First-principles data

Calculations on CuNi₂Ti (Pmmn, #59) (cell chosen so that a < b) with PBEsol + Boltzmann transport (remark: the same calculation in r2SCAN missed its lab check) yield an electron mean free path at 295 K, as ρλ over the phonon-limited resistivity (along a) of 8.68 nm, an electron mean free path at 295 K, as ρλ over the phonon-limited resistivity (along b) of 8.25 nm, an electron mean free path at 295 K, as ρλ over the phonon-limited resistivity (along c) of 7.97 nm, a current-weighted electron mean free path at 295 K (along a) of 9.60 nm, a current-weighted electron mean free path at 295 K (along b) of 9.48 nm and a current-weighted electron mean free path at 295 K (along c) of 9.09 nm. Calculations on the reaction [C2H3O2]* + Ru(tmm)(CO)3 → [C2H3O2]Ru(tmm)(CO)2* + CO (Ru(tmm)(CO)3 = tricarbonyl(trimethylenemethane)ruthenium) at a full inhibitor layer of acetic acid (bound by AcOH + OH* → C2H3O2* + H2O; 0.7 per nm²) on methylated amorphous SiO2 (a model of SiOCH), with 2.8 Si-CH3 and 1.4 OH per nm² (1.45 nm² cell) with optB88-vdW//r2SCAN+rVV10 (remark: not checked against measurements; one patch of a glass that a learned potential made; the slab may have a lower form) yield a reaction energy (from the separated reactants to the adsorbed products) of 0.92 eV and a reaction energy (from the separated reactants to the separated products) of 1.15 eV. Calculations on N(CH₃)₂ on Ir(111) with rev-vdW-DF2 yield a shortest bond from adsorbate N to surface Ir of 2.14 Å, a longest C-H bond length within the adsorbate of 1.11 Å and a longest C-N bond length within the adsorbate of 1.48 Å. Calculations on a missing Ge atom adjacent to O-site F in rutile germanium dioxide (most stable geometry for each charge state) with HSE06 hybrid DFT (remark: not checked against measurements) yield a transition level above valence band (-2/-3) of 1.77 eV, a pressure coefficient of the transition level's height above the valence band (-2/-3) of 10 meV/GPa and a pressure coefficient of the transition level's depth below the conduction band (-2/-3) of 43 meV/GPa. Calculations on the surface reaction AlI* + H* = Al* + HI* on the Al/Ir-terminated (110) facet of IrAl with harmonic transition-state theory on optB88-vdW//rev-vdW-DF2 (remark: the same calculation in rev-vdW-DF2 missed its lab check on barriers; probably too high; only an estimate, as no saddle converged) yield a log10 of the forward rate constant in s⁻¹ (200 °C, per site at unit coverages) of -12.8, a log10 of the forward rate constant in s⁻¹ (300 °C, per site at unit coverages) of -8.1, a log10 of the forward rate constant in s⁻¹ (400 °C, per site at unit coverages) of -4.9 and a log10 of the backward rate constant in s⁻¹ (300 °C, per site at unit coverages) of 10.0. Calculations on tetragonal (P42/nmc) ZrO2 with Mg on 3.12% of the cation sites and compensating vacancies on 1.56% of the O sites (stress-free, one quasi-random Zr31MgO63 cell) with HSE06 hybrid DFT (remark: not checked against measurements) yield a mean optical permittivity of 4.67. With ωB97M-V//ωB97X-D3(BJ), we obtain for gaseous Ni(CO)2(NMe3) (name: dicarbonyl(trimethylamine)nickel) a Ni 3d share of the orbital emptied by vertical ionization of 77 %, a C 2p share of the orbital emptied by vertical ionization of 7 %, a C 2s share of the orbital emptied by vertical ionization of 5 %, a O 2p share of the orbital emptied by vertical ionization of 4 % and a root-mean-square radius of the orbital emptied by vertical ionization of 1.2 Å. With r2SCAN+rVV10, we obtain for one Ti atom on free-standing graphene with a six-atom hole (one ring) whose 6 rim atoms each carry one H (where it lands) a Bader charge of Ti of 1.04 e, a Hirshfeld moment of Ti of 2.00 μB, a net spin moment of 2 μB and a shortest Ti-C distance of 2.24 Å. Calculations on gaseous GaMe(NHtBu) (name: (tert-butylamido)(methyl)gallium) with binary-encounter-Bethe (BEB) theory on Hartree-Fock orbitals with an ωB97M-V threshold (remark: not checked against measurements) yield a peak total electron-impact ionization cross section of 18.9 Å² and an electron energy at the peak of the ionization cross section of 74 eV. Calculations on an isolated system of one neutral krypton atom and one neutral lanthanum atom (collision: head-on, energy: CM frame, electronic state: lowest found) with scalar-relativistic Hartree-Fock (remark: not checked against measurements) yield a distance of closest approach (at 1 eV) of 2.774 Å, a distance of closest approach (at 3 eV) of 2.409 Å, a distance of closest approach (at 10 eV) of 2.008 Å, a distance of closest approach (at 30 eV) of 1.652 Å, a distance of closest approach (at 100 eV) of 1.283 Å and a distance of closest approach (at 300 eV) of 0.967 Å. Calculations on an O atom (bonded to 2 Ga and 1 Zn; to 3 Ga and 1 Zn without the defect; 3.81 Å from the defect) at an O vacancy holding two H (charge +2; as one H on metal and a hydroxyl; the missing O was bonded to 1 Ga and 3 Zn; nearest metals Zn at 1.8 Å, Zn at 1.9 Å, Zn at 2.1 Å, Ga at 2.4 Å and In at 3.4 Å) in amorphous oxide with a metal composition of In:Ga:Zn = 1:2:1 with HSE06 on r2SCAN geometries (remark: such values missed their lab check; a learned potential made the glass) yield a quadrupole coupling C_Q of ¹⁷O of -3.57 MHz. With HSE06 hybrid DFT, we obtain for an O atom (bonded to 3 Al at 1.77 to 1.80 Å; 5.1 Å into the amorphous Al2O3 from the interface) in a stack of Al₂O₃ on the cation-terminated In₀.₅Ga₀.₅As(001) surface (remark: one small model of the interface; the alloy is an ordered stand-in) an intrinsic-atomic-orbital (IAO) charge of O (ground state) of -0.90 e. Calculations on the gas-phase ion-pair formation e⁻ + MoCl(NMe2) → MoCl⁺ + NMe2⁻ + e⁻ with PBE0-D3(BJ)//ωB97X-D3(BJ) (remark: not checked against measurements) yield a thermochemical threshold energy at 0 K of 10.66 eV. Calculations on the reaction Al(CH3CH(CH2)CH3)2(CH2CHCH2)* → Al(CH3CH(CH2)CH3)2* + CH2CHCH2* on Al/Rh-terminated RhAl(110) with optB88-vdW//rev-vdW-DF2 (remark: this method puts whole depositions too far uphill; a bond is so stretched that an adsorbate may be little more than its pieces) yield a reaction energy (each species adsorbed separately) of -0.49 eV. Calculations on the metal with the most spin at an O vacancy (charge +1) in amorphous InGaZnO₄ with HSE06 on r2SCAN geometries (remark: not checked against measurements; a learned potential made the glass; the isotropic part lacks core polarization; such forms are almost never the stable ones; some sites may ionize in a larger cell) yield an isotropic ⁶⁷Zn hyperfine coupling (mean over 4 sites where that is Zn) of 444 MHz, an isotropic ⁶⁷Zn hyperfine coupling (lowest of 4 sites where that is Zn) of 305 MHz, an isotropic ⁶⁷Zn hyperfine coupling (highest of 4 sites where that is Zn) of 755 MHz and a scatter (1σ) of the isotropic ⁶⁷Zn hyperfine coupling (over 4 sites where that is Zn) of 209 MHz. With harmonic transition-state theory on RPBE//rev-vdW-DF2, we obtain for the surface step CH₃CHC(O)CHCHCCH* + O* → CH₂CHC(O)CHCHCCH* + OH* on the (110) face of molybdenum a log10 of the forward rate constant in s⁻¹ (200 °C, per site at unit coverages) of -2.7, a log10 of the forward rate constant in s⁻¹ (300 °C, per site at unit coverages) of -0.1, a log10 of the forward rate constant in s⁻¹ (400 °C, per site at unit coverages) of 1.8 and a log10 of the backward rate constant in s⁻¹ (300 °C, per site at unit coverages) of 6.4. With PBE0-D3(BJ), we obtain for the gas-phase reaction Rh(EtCp)(cod) → Rh(EtCp) + cod (cod: 1,5-cyclooctadiene) (remark: not checked against measurements) a bond dissociation enthalpy at 298 K of 359.9 kJ/mol and a reaction entropy at 298 K and 1 bar of 235 J/(mol K). With r2SCAN+rVV10, we obtain for 4H hexagonal YAlO3 (stress-free, space group P31c) (remark: not checked against measurements; the 4H hexagonal cell's phonons weren't tested) a shortest lattice constant of 5.267 Å, a middle lattice constant of 5.267 Å, a longest lattice constant of 8.970 Å, a volume per formula unit of 53.88 Å³ and a largest displacement from an ideal site of 0.69 Å. Calculations on the reaction [C2H3O2]* + HfCp2Me2 → Me* + [C2H3O2]Hf(C5H5)2Me (HfCp2Me2 = bis(cyclopentadienyl)dimethylhafnium) at a full inhibitor layer of acetic acid (bound by AcOH + NH2* → C2H3O2* + NH3; 4.3 per nm²) on amorphous Si3N4 with 4.3 NH2 and 4.3 NH per nm² (1.16 nm² cell) with rev-vdW-DF2//r2SCAN+rVV10 (remark: not checked against measurements; from a constrained structure, not a true saddle; its edge-sharing tetrahedra may be unusually reactive; one patch of a glass that a learned potential made; other bonds change too; the slab has a lower form; the true top may be higher) yield a transition-state energy (relative to the separated reactants) of 1.75 eV and an activation barrier (from the adsorbed state) of 2.50 eV. With harmonic transition-state theory on rev-vdW-DF2, we obtain for SiCl₂(CH₃)₂* dissociation to SiCl(CH₃)₂* + Cl* at the (111) surface of nickel (remark: this method missed its lab check on barriers; further bonds break past the saddle) a log10 of the forward rate constant in s⁻¹ (200 °C) of 6.9, a log10 of the forward rate constant in s⁻¹ (300 °C) of 7.8, a log10 of the forward rate constant in s⁻¹ (400 °C) of 8.5, a log10 of the backward rate constant in s⁻¹ (300 °C, per site at unit coverages) of -1.5 and a log10 of the reaction probability per collision from the gas (300 °C) of -3.9. Calculations on aqueous [Fe(NH2O)(H2O)5]²⁺ (octahedral, sextet, ligand bound by 1 O on N; ligand, in any protonation state: hydroxylamine) with ωB97M-V/SMD//B3LYP-D4 with no outer waters (remark: a ligand is largely a radical, so the oxidation state is only formal) yield a HOMO energy of -8.943 eV, a LUMO energy (may be a diffuse state) of -0.156 eV, a continuum solvation energy of -870.0 kJ/mol and a dipole moment (about the center of mass) of 5.54 D. With GGA-PBEsol, we obtain for Mg-substituted SrHfO₃ perovskite (1 Mg replacing Hf, 1 O vacancy, 8-f.u. cell) (most stable configuration found, fully relaxed, P1 symmetry, pseudocubic a ≤ b ≤ c) (remark: not checked against measurements; includes local shifts around the defects) a mean polar displacement of Hf along a of 0.013 Å, a mean polar displacement of Hf along b of 0.037 Å, a mean polar displacement of Hf along c of 0.007 Å and an ionic polarization from formal charges of 4.5 μC/cm². With r2SCAN + T-matrix and Boltzmann transport, we obtain for interstitial H in monoclinic HfO2 (P21/c) (charge -1, no free-carrier scattering, 1e20 defects/cm³, averaged over directions) (remark: this method missed its lab check on dopants that give free carriers; the defect's scattering is probably a little low; the host's anharmonic force constants fit less well than usual) a reduction of the lattice thermal conductivity at 300 K of 12 % and an added thermal resistivity at 300 K of 10 m K/kW. With r2SCAN meta-GGA, we obtain for Ru on Sc's site in Al3Sc (Pm-3m) (remark: not checked against measurements) a formation energy relative to that of Ru's most stable site (extreme Al-rich limit, where a native defect costs no energy) of 0.00 eV, a formation energy relative to that of Ru's most stable site (extreme Sc-rich limit, where a native defect costs no energy) of 2.96 eV and a formation energy relative to that of Ru's most stable site (chemical potentials midway between their two extremes) of 1.23 eV.